DFT results

Task: estimate the HSE06 result for Ga on Mg's site next to Na on Mg's site in MgO (Fm-3m) (charge -1, spin 1/2, about C2v symmetry, nucleus: Mg with 6 O at 2.07 to 2.14 Å, 4.15 Å from the atom with the most spin, mean of 2 alike) (remark: this charge is never the stable one; the isotropic part lacks core polarization).
Answer: magnesium-25 hyperfine interaction along the principal axis of weakest coupling -6.45 MHz, intermediate-magnitude principal value of the ²⁵Mg hyperfine tensor -6.45 MHz and magnesium-25 hyperfine interaction along the principal axis of strongest coupling -7.39 MHz

Q: What does HSE06 give for Ga_{Al}–Mg_{Al} in alpha-Al₂O₃ (charge 0, spin 1/2, about C1 symmetry, nucleus: Mg with 6 O at 1.94 to 2.07 Å, part of the defect, 2.02 Å from the atom with the most spin) (remark: the isotropic part lacks core polarization)?
A: The magnesium-25 hyperfine interaction along the principal axis of weakest coupling is 1.34 MHz, the intermediate-magnitude principal value of the ²⁵Mg hyperfine tensor is 2.35 MHz and the magnesium-25 hyperfine interaction along the principal axis of strongest coupling is 2.36 MHz.

Task: estimate the HSE06 result for Mg on Hf's site next to Ti on Hf's site in HfZrO4 (Pc) (polar orthorhombic phase, Hf and Zr in alternate (001) planes, charge -1, spin 1/2, about C1 symmetry, nucleus: Mg with 6 O at 2.08 to 2.34 Å, part of the defect, 2.1 Å from the atom with the most spin) (remark: this charge is never the stable one; the isotropic part lacks core polarization).
Answer: magnesium-25 hyperfine interaction along the principal axis of weakest coupling 2.35 MHz, intermediate-magnitude principal value of the ²⁵Mg hyperfine tensor 3.09 MHz and magnesium-25 hyperfine interaction along the principal axis of strongest coupling 3.12 MHz

Q: What does HSE06 give for Mg_{Al}–Si_{Al} in wurtzite AlN (charge +1, spin 1/2, about C1 symmetry, nucleus: Mg with 4 N at 1.98 to 2.24 Å, part of the defect, 2.24 Å from the atom with the most spin) (remark: the isotropic part lacks core polarization)?
A: The magnesium-25 hyperfine interaction along the principal axis of weakest coupling is 5.25 MHz, the intermediate-magnitude principal value of the ²⁵Mg hyperfine tensor is 10.7 MHz and the magnesium-25 hyperfine interaction along the principal axis of strongest coupling is 10.7 MHz.

Q: What does HSE06 give for Mg_{Ga}–Mg_{Ga} in wurtzite GaN (P6₃mc) (charge -1, spin 1/2, about Cs symmetry, nucleus: Mg with 4 N at 2.01 to 2.10 Å, part of the defect, 2.1 Å from the atom with the most spin) (remark: the isotropic part lacks core polarization)?
A: The magnesium-25 hyperfine interaction along the principal axis of weakest coupling is 1.56 MHz, the intermediate-magnitude principal value of the ²⁵Mg hyperfine tensor is 5.86 MHz and the magnesium-25 hyperfine interaction along the principal axis of strongest coupling is 5.99 MHz.